α-cristobalite SiO2(101) with 4.9 single silanols per nm², etch step (*O)SiCl3 + HCl(g) → *OH + SiCl4(g) (HCl breaking the last Si-O back bond; once the site has reacted with 2 HCl), 1.63 nm² cell
functional: HSE06-D3(BJ)//r2SCAN+rVV10 with a CCSD(T) cluster correction
remark: r2SCAN+rVV10 missed its lab check on barriers
activation barrier (from the adsorbed state): 2.13 eV
transition-state energy (relative to the separated reactants): 1.64 eV
reverse barrier (from the adsorbed products): 1.43 eV

single W atom adsorbed at the B step edge (triangular microfacet) of Cu(111)
functional: PBEsol
remark: the same calculation in r2SCAN+rVV10 missed its lab check on barriers; the adatom is metastable, as it's lower once it enters or rearranges the surface; functionals disagree on its spin
hopping barrier on the upper terrace: 0.059 eV
hopping barrier along the step's foot: 0.351 eV
barrier for descending the step by a hop, from its upper edge: 0.891 eV
Ehrlich-Schwoebel barrier by a hop (descent saddle less terrace saddle): 0.832 eV
barrier for descending the step by exchange, from its upper edge: 0.038 eV
Ehrlich-Schwoebel barrier by exchange (descent saddle less terrace saddle): -0.021 eV

Zn-doped AlAs (F-43m, 6.8×10²⁰ cm⁻³, 3.12% of Al sites substituted), periodic dopants in charge state q = 0, undoped lattice parameters from r2SCAN, w/o SOC
functional: LAK on r2SCAN geometries
remark: the same calculation in HSE06 missed its lab check
calculated change in the band gap on doping (between the host-like band edges): -0.059 eV

Pca2₁ HfO₂:N (3.12% anion-site substitution, 1.56% of O sites vacant for charge compensation), Hf₃₂O₆₁N₂ supercell, 0% biaxial strain in the (001) film plane, monodomain, long axis in direction 1 and fluorite-referenced polarization in direction 3
functional: r2SCAN+rVV10
remark: not checked against measurements
elastic constant C44: 93 GPa
elastic constant C55: 94 GPa
elastic constant C66: 131 GPa